DFT results

Within the study of a defect (r2SCAN, against HSE06's band edges), a substitutional In impurity at the Ge site in Ge₅As₄ [No. 62] is found to have an energy of formation of the defect with the Fermi energy at the gap centre, in the growth limit that favours it of 0.91 eV.

Mg6SiO8 [Fm-3m] was studied in r2SCAN meta-GGA, where its E_form equals -2.98 eV atom⁻¹.

Within r2SCAN meta-GGA, the (101) surface of TiTa₃Si₂ (titanium tantalum silicide) [No. 22] is found to have a work function Φ of 4.44 eV.

Nb₃TeI₇ [No. 156] was studied in r2SCAN+rVV10, where its bulk modulus equals 28 GPa.